First-principles data

Formula; Case; Method; Remark; Result
reaction [VOF(OH)(H₂O)₃]⁺ ⇌ [VOF(OH)₂] + 2 H₂O + H⁺ in aqueous solution; -; ωB97M-V/SMD//B3LYP-D4 with no outer waters and a literature proton hydration energy; "this method missed its lab check; the method's mean absolute error on like measurements is 4.1 log units"; "dissociation constant (pKa, 25 °C) -10.5; ΔG° of reaction at 25 °C -60.0 kJ/mol"
conversion of [NbO(H₂PO₄)(OH)₂(H₂O)₂] to [NbO(HPO₄)(OH)₂(H₂O)]⁻ in water by H⁺ dissociation coupled with H₂O elimination; ligand, in any protonation state: phosphate; DLPNO-CCSD(T)/CBS//B3LYP-D4 plus ωB97M-V/SMD solvation with no outer waters and a literature proton hydration energy; "the same calculation in ωB97M-V/SMD missed its lab check; the method's mean absolute error on like measurements is 4.4 log units"; dissociation constant (pKa, 25 °C) 0.6
protolytic equilibrium [Al(C₆H₅O₇)(H₂O)₃] ⇌ [Al(C₆H₅O₇)(OH)(H₂O)₂]⁻ + H⁺ in aqueous medium; ligand, in any protonation state: citrate; ωB97M-V/SMD//B3LYP-D4 with 12 explicit outer waters plus a DLPNO-CCSD(T) correction found without them; "the same calculation in ωB97M-V/SMD missed its lab check; the method's mean absolute error on like measurements is 1.9 log units"; dissociation constant (pKa, 25 °C) 6.4
solution-phase equilibrium [VO₂(C₂H₄O₂)(H₂O)₃]⁺ ⇄ [VO(C₂H₃O₂)(OH)₂(H₂O)] + H⁺ + H₂O (solvent: water); ligand, in any protonation state: acetate; PBE0-D3(BJ)/SMD//B3LYP-D4 with no outer waters and a literature proton hydration energy; "the same calculation in ωB97M-V/SMD missed its lab check; the method's mean absolute error on like measurements is 4.1 log units"; dissociation constant (pKa, 25 °C) -5.2
reaction [NiF₃(H₂O)₃]⁻(aq) ⇌ [NiF₃(OH)(H₂O)₂]²⁻(aq) + H⁺(aq); -; r2SCAN-D4/SMD//B3LYP-D4 with 12 explicit outer waters; "the same calculation in ωB97M-V/SMD missed its lab check; the method's mean absolute error on like measurements is 2.6 log units; a species may have a lower form"; dissociation constant (pKa, 25 °C) 10.2
the aqueous equilibrium [Ru(NH2OH)2(H2O)4]³⁺ ⇌ [Ru(NH2OH)2(OH)(H2O)3]²⁺ + H⁺; ligand, in any protonation state: hydroxylamine; r2SCAN-D4/SMD//B3LYP-D4 with no outer waters and a literature proton hydration energy; "the same calculation in ωB97M-V/SMD missed its lab check; the method's mean absolute error on like measurements is 4.0 log units"; dissociation constant (pKa, 25 °C) -6.3
reaction [Au(NH₃)(H₂O)]⁺(aq) ⇌ [Au(NH₃)(OH)](aq) + H⁺(aq); -; LC-ωPBE-D3(BJ)/SMD//B3LYP-D4 with no outer waters and a literature proton hydration energy; "the same calculation in ωB97M-V/SMD missed its lab check; the method's mean absolute error on like measurements is 4.1 log units"; dissociation constant (pKa, 25 °C) 5.9
MnF₂(H₂O)₄(aq) = MnF₂(OH)(H₂O)⁻ + 2 H₂O + H⁺; -; r2SCAN-D4/SMD//B3LYP-D4 with no outer waters and a literature proton hydration energy; "the same calculation in ωB97M-V/SMD missed its lab check; the method's mean absolute error on like measurements is 4.0 log units"; dissociation constant (pKa, 25 °C) 11.9
protolytic equilibrium [Zr(OH)₄(H₂O)₂] ⇌ [Zr(OH)₅(H₂O)]⁻ + H⁺ in aqueous medium; -; ωB97M-V/SMD//B3LYP-D4 with 12 explicit outer waters; "this method missed its lab check; the method's mean absolute error on like measurements is 1.6 log units"; "dissociation constant (pKa, 25 °C) 7.3; ΔG° of reaction at 25 °C 41.8 kJ/mol"
equilibrium [Ge(C₆H₄O₂)(OH)₃]⁻(aq) + H₂O ⇌ [Ge(C₆H₄O₂)(OH)₄]²⁻(aq) + H⁺(aq); ligand, in any protonation state: catecholate; ωB97M-V/SMD//B3LYP-D4 with 12 explicit outer waters plus a DLPNO-CCSD(T) correction found without them; "the same calculation in ωB97M-V/SMD missed its lab check; the method's mean absolute error on like measurements is 1.9 log units"; dissociation constant (pKa, 25 °C) 10.2
protolytic equilibrium [Sn(OH)₄(H₂O)₂] ⇌ [Sn(OH)₅(H₂O)]⁻ + H⁺ in aqueous medium; -; PBE0-D3(BJ)/SMD//B3LYP-D4 with 12 explicit outer waters; "the same calculation in ωB97M-V/SMD missed its lab check; the method's mean absolute error on like measurements is 2.2 log units"; dissociation constant (pKa, 25 °C) 5.5
the aqueous equilibrium [Mn(OH)(H2O)5]⁺ ⇌ [Mn(OH)2(H2O)3] + H2O + H⁺; -; LC-ωPBE-D3(BJ)/SMD//B3LYP-D4 with no outer waters and a literature proton hydration energy; "the same calculation in ωB97M-V/SMD missed its lab check; the method's mean absolute error on like measurements is 4.1 log units"; dissociation constant (pKa, 25 °C) 12.3